DFT results

* monoclinic NbWGe2Si2 (C2/m), -0.8% equibiaxial strain in (001): DFT (PBEsol) volume 14 Å³ per atom
* rhombohedral MgScAu4Zn2 (R-3m), 50% unlike-species pairs, R-3m ordering: MACE-MPA-0 (machine-learned potential) shear modulus (Hill average) 21.35 GPa, Young's modulus (Hill average) 59.50 GPa, elastic constant C11 142.9 GPa, elastic constant C12 88.52 GPa, elastic constant C13 63.73 GPa, elastic constant C33 126.2 GPa